DFT results

A surface Hf atom (bonded to 6 O, and to N of the adsorbate; 1.4 Å below the adsorbate-free surface's top heavy atom) beside intact adsorbed Sn(NMe2)4 on amorphous HfO2 with 6.7 OH per nm² (coverage 0.84 per nm²) was studied in HSE06 ΔSCF on r2SCAN+rVV10 geometries (remark: its lab check passed, but had no case like this; one small patch, and a learned potential made the glass; at best metastable, as a reacted form is lower; a bond of the surface opens; less sure for a transition metal in a compound), where its ΔBE(Hf 4f7/2) vs. the substrate peak equals 0.63 eV. Within r2SCAN ΔSCF on r2SCAN+rVV10 geometries, a Hf atom (in C8H23HfN4; bonded to 4 N, and to 2 O of the surface) of the adsorbed product of the step O-Hf(NEtMe)3* + Me2NNH2 → O-Hf(NEtMe)2(NHNMe2)* + HNEtMe (earlier: Hf(NEtMe)4 binds at O-H and loses NEtMe as HNEtMe) on hydroxylated α-cristobalite SiO2(101) (single silanols, 4.9 OH/nm²) (θ = 0.61 nm⁻²) (remark: not checked against measurements; the product may have lower forms; less sure for a transition metal in a compound) is found to have a Hf 4f7/2 binding energy shift relative to Hf bonded to 4 N in gas-phase Hf(NEtMe)4 of 0.65 eV, an initial-state part of the Hf 4f7/2 shift (relative to Hf bonded to 4 N in gaseous Hf(NEtMe)4) of 1.07 eV and a final-state (screening) part of the Hf 4f7/2 shift (relative to Hf bonded to 4 N in gaseous Hf(NEtMe)4) of -0.42 eV.